DFT results

compound; system; functional; remark; shortest bond length between an Cl atom of the adsorbate and an Mg atom of the surface [angstrom]; shortest bond length between an B atom of the adsorbate and an O atom of the surface [angstrom]; largest adsorption-induced change in B-Cl bond length [angstrom]
BCl3 on the bare MgO(100) surface; coverage 0.71 × 10¹⁴ cm⁻², molecular state; r2SCAN+rVV10; a bond of the surface opens; 2.49; 1.42; 0.183